Computed values

amorphous Al2O3 with 7.2 OH per nm², surface O atom (bonded to 2 Al; accepting an H bond from N; 1.9 Å below the adsorbate-free surface's top heavy atom) beside reacted Ta(NMe2)5 (turned into C10H31N5Ta (with H from the slab, on O)), coverage 0.45 per nm² | r²SCAN+rVV10 (remark: one small patch, and a learned potential made the glass; the surface is metastable, as it has a lower form; other products may be lower) | distance from O to its nearest bonded Al neighbour: 1.73 Å | d_max(O–Al): 1.75 Å | H-bond distance as acceptor, measured to the H on the donor N: 1.89 Å